Calculated properties

When α-aluminum(III) oxide is calculated with r2SCANh (remark: of the electrons alone, at long wavelengths), the refraction index is 1.73 and the linear birefringence is 0.00611. In experiments on it, the refractive index is 1.768 (corundum, at 589.3 nm, birefringent) and the size of the birefringence is 0.008 (corundum, ruby and sapphire varieties). We ran PBE0 on orthorhombic perovskite lanthanum gallium oxide (remark: of the electrons alone, at long wavelengths) and found that its refraction index is 2.08 and its linear birefringence is 0.0286. We ran DFT-LDA on bismuth tellurium iodide (BiTeI) in P3m1, No. 156 (remark: of the electrons alone, at long wavelengths) and found that its refraction index is 3.79 and its linear birefringence is 0.639. We ran PBEsol+U on Y3Fe5O12 in Ia-3d (remark: of the electrons alone, at long wavelengths, on the crystal relaxed again in that, with a U of 3.5 eV on Fe) and found that its refraction index is 2.43 and its linear birefringence is 0.000. Experimentally, it has a refractive index of 2.22 (single crystal, at 1153 nm). When wurtzite GaN in P63mc is calculated with B3LYP (remark: of the electrons alone, at long wavelengths), the refraction index is 2.28 and the linear birefringence is 0.0295. In experiments on it, the refractive index is 2.4 (wurtzite, at 555 nm, 300 K). We ran r2SCAN with spin-orbit coupling on chalcopyrite ZnSnAs2 in I-42d (on the r2SCAN+rVV10 structure) (remark: by independent particles and with the shift to HSE06's gap, at long wavelengths) and found that its refraction index is 3.54 and its linear birefringence is 0.0302. We ran HSE06 hybrid DFT on weissbergite (TlSbS2) in P-1 (remark: of the electrons alone, at long wavelengths) and found that its refraction index is 2.73 and its linear birefringence is 0.634. We ran HSE06+D3 on BaTe4O9 in C2/c (remark: of the electrons alone, at long wavelengths) and found that its refraction index is 2.00 and its linear birefringence is 0.160. When BaO5Sm2Zn in Pnma, No. 62 is calculated with DFT (PBEsol) (remark: of the electrons alone, at long wavelengths), the refraction index is 2.18 and the linear birefringence is 0.0334. When zinc-blende aluminum monophosphide is calculated with DFT (PBEsol) (remark: of the electrons alone, at long wavelengths), the refraction index is 2.88 and the linear birefringence is 0.000. Measurements on it find a refractive index of 3 (zincblende, 298 K). When wolframite-type manganese(II) molybdate is calculated with RPBE (remark: of the electrons alone, at long wavelengths), the refraction index is 2.99 and the linear birefringence is 0.631. In the lab, MnMoO4 (C2/m) shows a refractive index of 2.11 (mean index, strongly birefringent). When rock-salt baria is calculated with r2SCAN+D3 (remark: of the electrons alone, at long wavelengths), the refraction index is 1.97 and the linear birefringence is 0.000. In the lab, it shows a refractive index of 1.98 (at 589.3 nm, 293 K).